formula & symmetry & system & method & remark & result \\
\hline
1,2,4-triazole adsorbed on amorphous SiO2 with 2.1 OSiMe3 and 2.1 OH per nm² & - & molecular adsorption, coverage 0.69 nm⁻² & r2SCAN+rVV10 & distant slab atoms move, so it may depend on the cell's size; one small patch, and a learned potential made the glass; the surface is metastable, as it has a lower form & distortion energy of the surface on adsorption 0.27 eV; molecular deformation energy on adsorption 0.02 eV; ΔE_int of the deformed adsorbate and slab -1.10 eV; non-local van der Waals contribution to the adsorption energy -0.25 eV \\
CuAl2 & I4/mcm & Mn migration by the vacancy mechanism, on Al's site, paired with a vacancy of Al & RPBE on r2SCAN geometries & the same calculation in r2SCAN missed its lab check; an upper bound & Q at fixed vacancy concentration 0.55 eV \\
CH3Br* → CH3* + Br* on Si-terminated TiSi(210) (b < c < a) & - & - & harmonic transition-state theory on optB88-vdW//rev-vdW-DF2 & the same calculation in rev-vdW-DF2 missed its lab check on barriers & log10 k_f(200 °C) in s⁻¹ 5.3; log10 k_f(300 °C) in s⁻¹ 6.6; log10 k_f(400 °C) in s⁻¹ 7.5; log10(k_rev/s⁻¹) at 300 °C, per site at unit coverages -2.6; common logarithm of the reaction probability per molecule striking the surface from the gas at 300 °C -1.7 \\
gas-phase reaction Ti(tBu)(OMe)3 → Ti(OMe)3 + tBu & - & - & ωB97M-V//PBE0-D3(BJ) & unsure, as CCSD(T) disagrees & bond strength as the dissociation enthalpy at T = 298 K 193.6 kJ/mol; reaction Gibbs free energy at 298 K and 1 bar 125 kJ/mol; reaction Gibbs free energy at 500 K and 1 bar 77 kJ/mol; reaction Gibbs free energy at 700 K and 1 bar 30 kJ/mol \\
adsorbed Pt cluster of size n = 6 on Co(0001) & - & most stable structure that is 3D or stands on the surface & RPBE & - & shortest intracluster Pt–Pt distance 2.66 angstrom; nearest-neighbour distance to surface Co 2.45 angstrom; q_B(cluster) -1.73 e; net spin magnetisation of the cluster by Hirshfeld partitioning 2.4 μ_B; adhesion energy of the cluster to the support, without cluster relaxation energy (positive = attractive) 11.58 eV \\
cleavage of the Si–N bond of the silicon nitride cluster model Si(NHSiH3)2(NH2)-NH2 by HF in aqueous solution & - & 1 M etchant, 3 more waters treated explicitly, associative channel & PBE0-D3(BJ)/SMD//B3LYP-D4 & this method missed its lab check; ωB97M-V's Si-N barriers are far below those from measured etch rates & activation free energy at 25 °C (largest rise from the reactants or any earlier minimum) 25.9 kJ/mol; lg(k/s⁻¹) per bond from Eyring theory at 25 °C and c(etchant) = 1 mol/L 8.3 \\
aqueous cleavage of the Ge-F bond of [GeF5-F]²⁻ by water (helped by HF) & - & 3 further explicit waters, etchant at 1 mol/L, an alternative to the lowest path found, dissociative path & PBE0-D3(BJ)/SMD//B3LYP-D4 & this method missed its lab check; continuum solvation is poor at so high a charge & activation free energy at 25 °C (largest rise from the reactants or any earlier minimum) 79.7 kJ/mol \\
bixbyite In2O3 & Ia-3 & Zr on In's site next to interstitial O, charge +1, C1 symmetry & r2SCAN & - & O–O bond length at the defect 1.472 angstrom; total magnetic moment (spin contribution) 0 μ_B \\
amorphous phase of In-Ga-Zn-O with 3:1:2 cation stoichiometry & - & O atom (bonded to 1 In, 1 Ga and 1 Zn; to 3 In without the defect; 3.93 Å from the defect) at interstitial H (charge -1; as a hydroxyl; nearest metals Zn at 2.2 Å, In at 2.5 Å, In at 2.7 Å, Ga at 3.3 Å and Ga at 3.3 Å) & LAK on r2SCAN geometries & such values missed their lab check; a learned potential made the glass; the structure isn't a minimum in HSE06; it may ionize in a larger cell; metals trap two of the electrons, and in HSE06 such forms are almost never as stable as charge +1; includes a lasting rearrangement of the glass & ¹⁷O quadrupole coupling C_Q (eQV_zz/h) 4.83 MHz \\
4H-carborundum & - & F atom occupying a C lattice site, k configuration on the C sublattice, M(q = +1) = 0 μ_B, M(q = 0) = 1 μ_B & HSE06 & such energies were too low in their lab check & vertical electron photoionization energy of the defect in charge state 0 1.00 eV; vertical emission energy for radiative capture of a hole by the defect in charge state 0 2.14 eV \\
amorphous phase of In-Ga-Zn-O with 1:1:2 cation stoichiometry & - & O atom (bonded to 2 In and 2 Zn at 1.98 to 2.13 Å), defect-free, melt-quenched sample 2 & r2SCAN with semicore states & such values missed their lab check; a learned potential made the glass; the sign means little, as η is near 1 & ¹⁷O quadrupole coupling C_Q (eQV_zz/h) 1.71 MHz \\
Hf0.5Zr0.5O2:Sr (Pca2₁, 3.12% cation-site substitution, 1.56% of O sites vacant for charge balance) & - & stress-free cell, one SQS of composition Zr16Hf15SrO63, uniform +P to -P reversal, polar ↔ spacer layers & HSE06 on r2SCAN+rVV10 geometries & - & calculated band gap E_g (at the transition state) 5.42 eV \\
wurtzite zinc monoxide & P63mc, no. 186 & Mg atom occupying a Zn lattice site next to a H interstitial, charge +1, Cs symmetry, local vibrational mode: the 2nd highest of 7 found about its light atoms, a bend or wag of H across its bond to O & r2SCAN & - & KE(defect H)/KE(mode) 0.74; modal KE fraction (O neighbour, 0.97 Å from defect H) 0.13; vibration angle of the defect's H atom with respect to the c-axis 73 deg \\
180° (010) wall between ferroelectric domains of Pca21 orthorhombic HfO2 & - & keeping the tetragonal pattern, polar layers in register, biaxial ε = +1% transverse to the polar axis & r2SCAN+rVV10 & - & l_av(Hf), domain interior 2.153 angstrom; mean bond length of Hf at the wall 2.171 angstrom; average bond distance around Hf in the transition state of domain-wall migration 2.236 angstrom \\
wurtzite-structure AlN with 20.8% of its cation sites occupied by Sc & - & zero external stress, single Al38Sc10N48 SQS cell, lowest-lying free (unconstrained) switching path found, 48-f.u. cell & r2SCAN+rVV10 & - & average volume per cation in the transition-state structure 22.55 Å^3; c/a (TS) 1.576; calculated band gap E_g (at the transition state) 3.65 eV \\
MFM capacitor at 0 V (ferroelectric: Pca21 ZrO2 (111), both electrodes: Al (111)) & - & t_FE = 6 cation layers, Al (fcc) strained to the FE, abrupt interfaces, single domain, P referenced to Fm-3m fluorite & TASK on r2SCAN+rVV10 geometries & the same calculation in r2SCAN+rVV10 missed its lab check; includes any change in the interface's bonding & ΔΦ_B for electrons (P away from electrode − P toward electrode) -0.16 eV \\
a-Ta2O5 with an OH site density of 4.7 sites/nm² & - & (cyclopentadienyl)tris(dimethylamido)hafnium adsorbed, A = 1.27 nm² per cell & transition-state theory on r2SCAN+rVV10 & not checked against measurements; one patch of a glass that a learned potential made; the slab has a lower form & Arrhenius activation energy for molecular desorption (250 °C) 1.88 eV; log10(A_des / s⁻¹) for molecular desorption at 250 °C 21.9; log10 of the molecular desorption rate constant in s⁻¹ at 150 °C -0.4; log10 of the molecular desorption rate constant in s⁻¹ at 250 °C 3.9; log10 of the molecular desorption rate constant in s⁻¹ at 350 °C 6.8; log10 of the molecular desorption rate constant in s⁻¹ at 450 °C 8.8 \\
N2H4* → NH2NH* + H* on Mo(110) precovered with 8.9 Cl/nm² & - & in-plane cell area 1.12 nm² & harmonic transition-state theory on r2SCAN+rVV10//rev-vdW-DF2 & the same calculation in rev-vdW-DF2 missed its lab check on clean surfaces' barriers; the barrier may be too high, as the path starts above the reactants' lowest state; the layer rearranges into a higher form than its reference, and a lower one may exist & log10 γ (reaction probability per gas-phase collision with the surface, no blocking by the layer, 300 °C) -8.2 \\
beta-trisilicon tetranitride & - & Rh interstitial, lowest formation energy configuration for each q & r2SCAN & not checked against measurements & ε(1+/0) − E_v 2.52 eV; pressure coefficient of ε(+1/0) − E_V 1 meV/GPa; linear pressure coefficient of E_CBM − ε(+1/0) 13 meV/GPa \\
[FeF(OH)(H2O)4]+ in water & - & octahedral, S = 5/2 & B3LYP-D4/C-PCM with no outer waters & - & O–H bond length of the H with the most positive partial charge 0.972 angstrom; ZPE correction 295.5 kJ/mol; CN(Fe) 6 \\
B1 magnesium monoxide & - & Pt atom occupying a Mg lattice site, lowest formation energy configuration for each q & r2SCAN & not checked against measurements & ε(2+/1+) − E_v 1.98 eV; pressure coefficient of ε(+2/+1) − E_V 1 meV/GPa; linear pressure coefficient of E_CBM − ε(+2/+1) 61 meV/GPa \\
the reaction CNH* → CN* + H* on Ru(0001) & - & - & RPBE//rev-vdW-DF2 & not checked against measurements & reaction energy with each species adsorbed separately -0.16 eV \\
amorphous phase of In-Ga-Zn-O with 5:1:3 cation stoichiometry & - & O atom (bonded to 3 In and 1 Zn; 2.77 Å from the defect) (the 2nd highest in coupling of 3 such) at interstitial H (charge -1; as H on metal; nearest metals In at 2.0 Å, In at 2.0 Å, Zn at 2.4 Å, Zn at 2.8 Å and In at 3.6 Å) & LAK on r2SCAN geometries & such values missed their lab check; a learned potential made the glass; usually not the lowest form at this charge & ¹⁷O quadrupole coupling C_Q (eQV_zz/h) 2.37 MHz \\
Ta & Im-3m & C trapped at a vacancy & PBEsol on rescaled r2SCAN geometries & not checked against measurements & log10 of the vacancy concentration per host atom required to trap 50% of the C at 100 °C -7.3; log10 of the vacancy concentration per host atom required to trap 50% of the C at 400 °C -4.5; log10 of the vacancy concentration per host atom required to trap 50% of the C at 800 °C -3.1 \\
gaseous C2HCl3⁻ & - & doublet, anion of: trichloroethylene & ωB97X-D3(BJ) & - & least positive chlorine partial atomic charge (Hirshfeld) -0.56 e; highest Hirshfeld charge on any Cl atom -0.08 e; stockholder (Hirshfeld) charge on the CH group -0.09 e; q_Hirshfeld of the C atom not bonded to H -0.14 e; lowest Hirshfeld spin population on a single Cl atom 0.04; highest Hirshfeld spin population among the chlorine atoms 0.35 \\
gaseous NbCl2 & - & name: niobium dichloride & B2GP-PLYP-D3(BJ)//ωB97X-D3(BJ) & not checked against measurements; a ground state's spin is unsure & adiabatic electron affinity 1.31 eV; first VDE of the corresponding monoanion 1.34 eV \\
clean (110) facet of W & - & reaction Hf(MeCp)2Me(OMe) → Hf(MeCp)2(OMe)* + Me* (Hf(MeCp)2Me(OMe) = methoxo(methyl)bis(methylcyclopentadienyl)hafnium) at a full inhibitor layer of ethanol (bound by EtOH → C2H5O* + ½ H2; 6.7 per nm²), less one molecule per cell,, A = 1.48 nm² per cell & rev-vdW-DF2//r2SCAN+rVV10 & not checked against measurements; an unconfirmed saddle; the reference layer relaxed to a lower form & E_TS relative to the separated reactants 1.70 eV; activation barrier from the adsorbed state 2.28 eV; change in transition-state energy on inhibition, inhibited minus uninhibited, most favourable site on each surface 4.24 eV \\
amorphous Ga-Zn oxide (Ga:Zn = 5:1) & - & Ga atom (neighbours O at 1.83, 1.84, 1.85 and 1.91 Å; H at 1.94 Å; nearest metal Zn at 2.90 Å; 1.94 Å from the defect) at interstitial H (charge 0; as H on metal; nearest metals Zn at 1.9 Å, Ga at 1.9 Å, Ga at 2.2 Å, Ga at 2.9 Å and Zn at 2.9 Å) & HSE06 on r2SCAN geometries & a learned potential made the glass; this method's Ga and In couplings were 30 to 70% too small in two measured radicals; the isotropic part lacks core polarization; this form is never the stable one in HSE06 & a_iso for ⁶⁹Ga -85.2 MHz; smallest-magnitude principal component of the ⁶⁹Ga HFC tensor -67.0 MHz; principal value of A(⁶⁹Ga) with the second-largest magnitude -92.3 MHz; principal ⁶⁹Ga hyperfine coupling constant of largest magnitude -96.1 MHz \\
dinickel silicide & Pnma, no. 62 & - & RPBE on rescaled r2SCAN geometries & not checked against measurements & area-normalized bulk ballistic conductance G_bal/A along [010] at 300 K 0.645 ×10¹⁵ S/m² \\
gaseous SiCl2(NEtMe)⁺ & - & cation of: dichloro(ethylmethylamido)silicon & ωB97M-V//ωB97X-D3(BJ) & - & spin multiplicity of the ground state 1 \\
amorphous phase of In-Ga-Zn-O with 4:1:1 cation stoichiometry & - & random O atom, defectless & r2SCAN with half a core hole & such values missed their lab check; a learned potential made the glass & site-to-site scatter of the normalized first moment of the O K-edge absorption spectrum (1σ, 32 sites) 0.32 eV; normalized first moment of the O K-edge XAS (528 to 548 eV, 1 eV broadening, aligned to the measured ZnO peak), averaged across the 7 sites with bonds to 2 In and 1 Ga 538.68 eV; intensity-weighted mean energy of O K-edge absorption in the 528–548 eV range, averaged over the 3 sites where the absorber bonds to 2 In, 1 Ga and 1 Zn, with spectra broadened by 1 eV and calibrated to the measured peak of ZnO 538.38 eV; intensity-weighted mean energy of O K-edge absorption in the 528–548 eV range, averaged over the 3 sites where the absorber bonds to 3 In, with spectra broadened by 1 eV and calibrated to the measured peak of ZnO 538.42 eV; normalized first moment of the O K-edge XAS (528 to 548 eV, 1 eV broadening, aligned to the measured ZnO peak), averaged across the 8 sites with bonds to 3 In and 1 Zn 538.45 eV; intensity-weighted mean energy of O K-edge absorption in the 528–548 eV range, averaged over the 3 sites where the absorber bonds to 4 In, with spectra broadened by 1 eV and calibrated to the measured peak of ZnO 538.21 eV \\
gas-phase SiH4 activation by NiCl2 through oxidative addition to yield NiH(SiH3)Cl2 & - & - & PW6B95-D3(BJ)//ωB97X-D3(BJ) & the same calculation in ωB97M-V missed its lab check on transition metals' reaction enthalpies; spin-contaminated; a species has a lower, rearranged form; a species is a high-lying singlet, not what would really form & ΔH of reaction at 298 K 162.4 kJ/mol \\